Calculated properties

| Crystal | Symmetry | Method | DOS near EF (about ±0.4 eV) [states/eV per atom] |
|---|---|---|---|
| Mo₂Ru₃Ni₃ | No. 187 | MS0 | 0.783 |